Computed values

LaGd (P63/mmc) was studied in DFT-r2SCAN, where its magnetic moment per atom equals 0.00 Bohr magnetons per atom.

Within DFT-r2SCAN, TbTaC2 (R-3m) (remark: 4f moments left out) is found to have a magnetic moment per atom of 0.00 Bohr magnetons per atom.